DFT results

Within r²SCAN+SOC, hexagonal HgScAu in P-62m, No. 189 is found to have an electronic density of states near the Fermi level (within about 0.2 eV) of 0.608 states/eV per atom.

cubic NiZn7 in Fm-3m, No. 225 (-1.2% isotropic strain within the (111) plane) was studied in DFT-LDA, where its electronic density of states near the Fermi level (within about 0.2 eV) equals 0.264 states/eV per atom.

tetragonal AlNb4Mo5 in P4/mmm, No. 123 was studied in GGA-PBEsol, where its electronic density of states near the Fermi level (within about 0.2 eV) equals 0.933 states/eV per atom.

MoZr2TiN2 in Amm2 was studied in r²SCAN, where its electronic density of states near the Fermi level (within about 0.2 eV) equals 0.526 states/eV per atom.

cubic TiAg in Pm-3m, No. 221 (constrained to the TiCo lattice) was studied in SCAN, where its electronic density of states near the Fermi level (within about 0.2 eV) equals 1.478 states/eV per atom and its average Fermi velocity equals 3.027 10⁵ m/s.

Within DFT-LDA, HfCoNiSi3 in R3m (+1.5% biaxial strain in the (0001) plane, other dimensions held) is found to have an electronic density of states near the Fermi level (within about 0.2 eV) of 0.366 states/eV per atom.

Within vdW-DF3-opt1, monoclinic La4IrRh3Au2 in Cm, No. 8 is found to have an electronic density of states near the Fermi level (within about 0.2 eV) of 0.697 states/eV per atom.

hexagonal Hf3Sn in P6_3/mmc, No. 194 was studied in GGA-PBEsol, where its electronic density of states near the Fermi level (within about 0.2 eV) equals 0.736 states/eV per atom.

tetragonal LaRhNiSnSb in P4/nmm, No. 129 (-1% isotropic strain within the (100) plane) was studied in BEEF-vdW, where its electronic density of states near the Fermi level (within about 0.2 eV) equals 0.716 states/eV per atom, its strain-induced change in total energy equals 2.398 meV/atom and its mean in-plane stress σ∥ (positive = tensile) equals -1.804 GPa.

Within optB86b-vdW, Co3CuAl4 in P3m1 is found to have an electronic density of states near the Fermi level (within about 0.2 eV) of 0.872 states/eV per atom, a near-EF spin polarization of -38.41 % and a largest on-site spin moment of 1.358 μ_B.

Within OFR2, tetragonal Mg3TaAu4 in P4/mmm, No. 123 (constrained to the Mg3HfAu4 lattice) is found to have an electronic density of states near the Fermi level (within about 0.2 eV) of 0.437 states/eV per atom.

Within DFT-LDA, PdTa2Ge2 in C2/m is found to have an electronic density of states near the Fermi level (within about 0.2 eV) of 0.244 states/eV per atom.

tetragonal Fe2Ir2Co2GaSi in P-4m2, No. 115 was studied in DFT-LDA, where its electronic density of states near the Fermi level (within about 0.2 eV) equals 0.840 states/eV per atom, its near-EF spin polarization equals -31.93 %, its G_VRH equals 72.82 GPa, its E_VRH equals 199.2 GPa, its single-crystal elastic constant C11 equals 328.1 GPa and its single-crystal elastic constant C12 equals 173.3 GPa.

Within r²SCAN+D3(BJ), V2ReS4Se2 in P3m1 (on the lattice of Ta2ReS4Se2) is found to have an electronic density of states near the Fermi level (within about 0.2 eV) of 0.393 states/eV per atom, a near-EF spin polarization of 85.95 % and a largest on-site spin moment of 1.238 μ_B.

orthorhombic PbHgSe2 in Amm2, No. 38 was studied in vdW-DF3-opt2, where its electronic density of states near the Fermi level (within about 0.2 eV) equals 0.382 states/eV per atom and its average Fermi velocity equals 3.838 10⁵ m/s.

tetragonal ErZrBi in P4/nmm, No. 129 (at a pressure of 4.5 GPa) was studied in GGA-PBEsol (remark: doubtful: the cells may be in different spin or electronic states, so their differences needn't come from the stated change), where its electronic density of states near the Fermi level (within about 0.2 eV) equals 3.296 states/eV per atom, its near-EF spin polarization equals -79.72 % and its largest on-site spin moment equals 2.431 μ_B.